According to transition-state theory on rev-vdW-DF2//r2SCAN+rVV10 (no better than guessing on published processes), the initial uptake of (2,4-dimethylpentadienyl)(ethylcyclopentadienyl)ruthenium with no inhibitor on clean Ru(0001) vs. SiOCH modelled as methylated a-SiO$_2$ with 2.8 Si-CH$_3$/nm² and 1.4 OH/nm² (10 Pa precursor partial pressure) (remark: this method missed its lab check on sticking probabilities; first steps on ideal surfaces, not a film's selectivity; one patch of a glass that a learned potential made; the limits are for a further step that takes 1 s or no time; the slab may have a lower form; this approach missed its lab check on selectivity; uptake on Ru(0001) may be too high; uptake on SiOCH may be too low) has a lower estimate of log10 of the relative uptake rate, Ru(0001) vs. SiOCH, at T = 150 °C of 11.8 and an upper bound of log_10(r_Ru(0001)/r_SiOCH), r = uptake rate, at 150 °C of 13.3.